DFT results

Crystal	Method	Minimum bond length from adsorbed-species zirconium to surface aluminum [Å]	Internal Zr-I bond length of the adsorbate [Å]
ZrI on Al-terminated D0₂₃-ZrAl3(110)	rev-vdW-DF2	2.75	2.73